DFT results

Rb2Cu2TiS4 [P42/mcm], point defect P_S, 6.25% P by GGA-PBEsol -> total spin moment per cell 1.002 Bohr magnetons, maximum local spin moment 0.176 Bohr magnetons
Ca4GeTe3S2 [P1] by GGA-PBEsol -> directionally averaged hole effective mass (harmonic mean) 0.617 m_0, median energy of optical excitations 4.192 eV, mixing enthalpy with respect to I4 Ca4GeS5 and I4 Ca4GeTe5 53.63 meV atom⁻¹
InVO4-V, point defect Hf_In, 1 in 4 by HSE (remark: doubtful: it includes the strain energy of another functional's geometry) -> ΔE_sub -6.23 eV
K2IrF6 [P-3m1], neutral point defect F_i, 27-atom cell, from the pure elements by GGA-PBEsol -> ΔE_f -0.70 eV
L10 NiPt, point defect Na_Ni, 1 in 16 by r²SCAN (remark: doubtful: it includes the strain energy of another functional's geometry) -> ΔE_sub 0.70 eV
GaAl2PSb2 [Imm2] by r²SCAN -> directionally averaged hole effective mass (harmonic mean) 0.195 m_0, Voigt–Reuss–Hill shear modulus 38.16 GPa, E_Hill 95.28 GPa, Poisson's ratio (Hill) 0.248, longitudinal sound speed in the polycrystalline material 5.190 km/s, v_t (polycrystal) 3.003 km/s
Ga8BiSe7 [P-3m1], middle pair by PET-OMat-S+D3(BJ) (machine-learned potential) (remark: doubtful: the cell, or its vacuum, may be too small for this result) -> pair interaction energy (negative = attractive) -0.253 eV
Ag7PdAl [Imm2] by r²SCAN -> average DOS within approximately ±0.4 eV of the Fermi level 0.273 states/eV per atom, mixing enthalpy with respect to I4/mmm Pd8Al and I4/mmm Ag8Al -19.32 meV atom⁻¹
Si8C7Ge [F-43m], B substituting for C (site 2 of 2), 1 in 28 by rMS-RPBEl (remark: doubtful: it includes the strain energy of another functional's geometry) -> ΔE_sub 0.84 eV
PdNi4Cu4 (001) surface [I4/mmm], 5.3 Å film by GGA-PBEsol -> γ_surf 2.22 J/m2
K2SBr6 [Fm-3m] by r²SCAN (remark: doubtful) -> directionally averaged hole effective mass (harmonic mean) 1.043 m_0
V7Ir [I4/mmm], neutral vanadium-on-iridium antisite, 32-atom cell by r2SCAN+rVV10+SOC -> average DOS within approximately ±0.4 eV of the Fermi level 1.146 states/eV per atom
Nb2GaC MAX phase [P63/mmc], Fe substituting for Ga, 12.5% Fe by HSE -> average DOS within approximately ±0.4 eV of the Fermi level 0.311 states/eV per atom, spin polarization ratio near the Fermi energy 3.07 %, maximum local spin moment 3.343 Bohr magnetons
YNi2B2C [I4/mmm], (100) surface, 7.0 Å film by GGA-PBEsol -> γ_surf 2.44 J/m2
Mn2Fe2CoPd2Ni [Fmmm] by BEEF-vdW (remark: doubtful: it includes the strain energy of another functional's geometry) -> mixing enthalpy with respect to I4/mmm Fe4CoPd2Ni and I4/mmm Mn4CoPd2Ni 67.45 meV atom⁻¹
Au3Cu13 [Amm2], point defect Ga_Au (next to 2 Au and 10 Cu), 1 in 6 by r²SCAN -> a-axis lattice constant 7.325 Å, lattice parameter b 7.370 Å, cell parameter along the c axis 7.453 Å, average distance from the dopant site to its 12 nearest neighbors 2.610 Å, relative change in volume per atom -0.909 %
KNaSrCaBr6 [R3] by PET-OMAD-S (machine-learned potential) -> bulk modulus K 20 GPa
Ti2AlN MAX phase (10-10) surface, 12.8 Å film by MS-PBEl -> calculated E_g 0.00 eV [measured: bulk Ti2AlN (MAX phase, P63/mmc): band gap = 0 eV (a metal, no gap)]
Si6CGe5 [Pm], neutral C interstitial, 24-atom cell by N12 (remark: doubtful: the average over energy may be far from the value at the Fermi level itself, and can even change the other way) -> average DOS within approximately ±0.4 eV of the Fermi level 0.098 states/eV per atom
IrB3 (11-20) surface [P-6m2], 4.4 Å film by r²SCAN -> average DOS within approximately ±0.2 eV of the Fermi level 0.370 states/eV per atom
CsZnInP2 (110) surface [C2/m], 11.9 Å film by DFT-LDA (remark: doubtful: it includes the strain energy of another functional's geometry) -> γ_surf 0.55 J/m2
Ti3TaRu4 [P4/mmm] by PET-MAD-S 1.6 (machine-learned potential) -> E_f -0.74 eV atom⁻¹
BaCuSi (11-20) surface [P-6m2], 12.3 Å film by r2SCAN+SOC -> electron work function 2.89 eV
TaIrCu4 [F-43m], Li substituting for Cu, 1 in 16 by r²SCAN -> ΔE_sub -0.13 eV
SnSi3C (11-20) surface [R3m], 5.5 Å film by GGA-PBEsol -> average DOS within approximately ±0.2 eV of the Fermi level 0.251 states/eV per atom
HgGeSe (110) surface [Pmn21], 6.6 Å film by HSE -> calculated E_g 0.78 eV
RuAsTe [P21/c], (001) surface, 14.7 Å film by r²SCAN -> γ_surf 1.12 J/m2
Sr3Sn2O7 [Cmcm], point defect Ge_O (site 1 of 4), 1 in 14 by r²SCAN -> calculated highest occupied to lowest unoccupied eigenvalue gap 0.223 eV
Cd3Hg2Se2Te3 [Cm], neutral Te vacancy (next to 4 Cd), 30-atom cell, from the pure elements by r²SCAN -> ΔE_f 2.77 eV
CaTi2WO8 [C2/m] by DFT-LDA -> calculated E_g 2.00 eV
BeP2 [C2/c], point defect Ga_Be (site 2 of 2), 1 in 8 by HSE -> calculated widest DOS gap near the Fermi level E_F 1.460 eV, calculated highest occupied to lowest unoccupied eigenvalue gap 0.000 eV
La3Ag3In (010) surface [P-1], 11.2 Å film by r2SCAN+SOC -> calculated E_g 0.00 eV